Mn4CuC2As in P-6m2 / r²SCAN / net magnetic moment: 1.25 μB per atom
orthorhombic Cr-Fe compound Cr₃Fe₅ in No. 65, +1% biaxial strain in the (001) plane / GGA-PBEsol (remark: doubtful) / net magnetic moment: 0.40 μB per atom
cubic iron niobium fluoride (FeNbF₆) in No. 225, at 6 GPa / GGA-PBEsol / net magnetic moment: 0.38 μB per atom
tetragonal manganese iron sulfide (MnFe₃S₄) in No. 111 / GGA-PBEsol / net magnetic moment: 0.13 μB per atom
orthorhombic plutonium ruthenium silicide (PuRu₂Si₂) in No. 69 / r²SCAN (remark: not the ground state) / net magnetic moment: 0.00 μB per atom
tetragonal W-Mn-Pt-Ni compound W₂MnPtNi₂ in No. 99, +1.6% biaxial strain in the (100) plane, other dimensions held / HSE06 / net magnetic moment: 0.27 μB per atom
orthorhombic Ru-Fe-Ir compound RuFeIr₄ in No. 47 / LDA / net magnetic moment: 0.23 μB per atom
orthorhombic Ir-Co compound Ir₃Co₄ in No. 71, at 6 GPa / BEEF-vdW / net magnetic moment: 0.71 μB per atom